DFT results

[HSE03] (010)-oriented orthorhombic Sc₃Mn₂PdGe₃ surface (space group Amm2), d_slab = 22.5 Å (remark: not the ground state): net magnetization = 0.9 μ_B/atom
[DFT (PBEsol)] (101)-oriented tetragonal V₂Mn₃Al surface (space group P4/mmm), d_slab = 8.2 Å (remark: doubtful): net magnetization = 0.5 μ_B/atom
[DFT (PBEsol)] YMnSiN (space group P4/nmm), (100) surface, 3.6 Å film: net magnetization = 0.1 μ_B/atom
[r2SCAN meta-GGA] MoFe4 (space group I4/m) (remark: doubtful): net magnetization = 1.8 μ_B/atom
[LDA+U] beta-plutonium(III) oxide: net magnetization = 2.0 μ_B/atom
[HSE06 hybrid DFT] (001)-oriented orthorhombic Mn₆FeCo₅ surface (space group Immm), d_slab = 5.9 Å: net magnetization = 2.9 μ_B/atom
[DFT (PBEsol)] (112̄0)-oriented rhombohedral BaIr surface (space group R3̄m), d_slab = 4.4 Å (remark: doubtful): net magnetization = 0.0 μ_B/atom
[r2SCAN meta-GGA] TiCoNiCu, thin film exposing the (110) face, film thickness ~8 Å: net magnetization = 0.2 μ_B/atom
[HSE12s] monoclinic Cr₃CoTe₈ (space group C2/m), two-dimensional (2D) nanosheet, 2 monolayers: net magnetization = 0.7 μ_B/atom
[MS2] MoBr4 (space group C2/m): net magnetization = 0.2 μ_B/atom
[DD-RSH-CAM] rhombohedral Mg₂PbMnO₆ (space group R3): net magnetization = 0.3 μ_B/atom
[DFT (PBEsol)] Mn4Cr3Ru (space group Pmmm) (remark: doubtful): net magnetization = 0.2 μ_B/atom